Cs4H3F (I4/mmm, No. 139)
functional: r²SCAN
mass density: 3.747 g cm⁻³
mean distance to the closest neighbouring atom: 3.072 Å
unit-cell parameter a: 6.255 Å
c-axis lattice parameter: 12.54 Å
average Cs-site bond length (6 nearest neighbors): 3.132 Å

Ti2NbGeSi5 (C2, No. 5)
functional: r²SCAN
mass density: 5.123 g cm⁻³
mean distance to the closest neighbouring atom: 2.560 Å
unit-cell parameter a: 4.778 Å
length of lattice vector b: 8.257 Å
c-axis lattice parameter: 6.601 Å
interaxial angle β in the conventional cell: 90.00 °

δ-Pd2Al3
functional: r²SCAN
mass density: 6.139 g cm⁻³
mean distance to the closest neighbouring atom: 2.536 Å
unit-cell parameter a: 4.211 Å
c-axis lattice parameter: 5.175 Å
average distance from the Al site to its first coordination shell: 2.750 Å
experimental value: density 6.132 g/cm³ (X-ray), a = 4.216, c = 5.166 Å (hexagonal, X-ray diffraction)

NiS (Fm-3m, No. 225)
functional: GGA-PBEsol
mass density: 5.977 g cm⁻³
mean distance to the closest neighbouring atom: 2.327 Å
unit-cell parameter a: 4.655 Å
shortest Ni nearest-neighbor distance: 2.327 Å
experimental value: NiS (millerite, R3m): density 5.5 g/cm³ (specific gravity)

Nb2Ni3 (Immm, No. 71)
functional: r²SCAN
mass density: 9.007 g cm⁻³
mean distance to the closest neighbouring atom: 2.571 Å
unit-cell parameter a: 2.673 Å
length of lattice vector b: 3.668 Å
c-axis lattice parameter: 13.61 Å
average Ni-site bond length (12 nearest neighbors): 2.654 Å

CaGeP2O8 (C2/m, No. 12)
functional: HSE
mass density: 3.594 g cm⁻³
mean distance to the closest neighbouring atom: 1.619 Å
unit-cell parameter a: 7.797 Å
length of lattice vector b: 5.100 Å
c-axis lattice parameter: 7.038 Å
interaxial angle β in the conventional cell: 92.13 °

YCuSe2 (R-3m)
functional: r²SCAN
mass density: 4.445 g cm⁻³
mean distance to the closest neighbouring atom: 2.395 Å
unit-cell parameter a: 4.235 Å
c-axis lattice parameter: 22.40 Å
average distance from the Se site to its first coordination shell: 2.238 Å
experimental value: YCuSe2 (trigonal, P-3): density 5.57 g/cm³ (X-ray)

BaSrAuGa (R3m, No. 160)
functional: r²SCAN
mass density: 5.318 g cm⁻³
mean distance to the closest neighbouring atom: 3.009 Å
unit-cell parameter a: 4.634 Å
c-axis lattice parameter: 24.77 Å
average Au-site bond length (3 nearest neighbors): 2.675 Å

CdSnSTe (Pmm2, No. 25)
functional: r²SCAN
mass density: 5.727 g cm⁻³
mean distance to the closest neighbouring atom: 2.733 Å
unit-cell parameter a: 4.333 Å
length of lattice vector b: 5.588 Å
c-axis lattice parameter: 4.680 Å
average Sn-site bond length (4 nearest neighbors): 2.900 Å

Ti4MoS5Se5 (P3m1, No. 156)
functional: r2SCAN+rVV10
mass density: 4.604 g cm⁻³
mean distance to the closest neighbouring atom: 2.468 Å
unit-cell parameter a: 3.433 Å
c-axis lattice parameter: 29.78 Å
average Mo-site bond length (6 nearest neighbors): 2.504 Å

InGa2SbAs2 (Cm, No. 8)
functional: r²SCAN
mass density: 5.477 g cm⁻³
mean distance to the closest neighbouring atom: 2.517 Å
unit-cell parameter a: 13.95 Å
length of lattice vector b: 4.219 Å
c-axis lattice parameter: 5.985 Å
interaxial angle β in the conventional cell: 115.1 °

Rb3AuBr2 (Immm, No. 71)
functional: HSE
mass density: 3.902 g cm⁻³
mean distance to the closest neighbouring atom: 3.488 Å
unit-cell parameter a: 4.963 Å
length of lattice vector b: 7.030 Å
c-axis lattice parameter: 14.96 Å
average Br-site bond length (6 nearest neighbors): 3.501 Å